First-principles data

[Buckingham (force field)] TiO2 in Pnma: energy relative to the anatase structure = 242.8 meV/atom
[MACE-MPA-0 (machine-learned potential)] O2Si in C2/m, #12: energy relative to the anatase structure = 27.20 meV/atom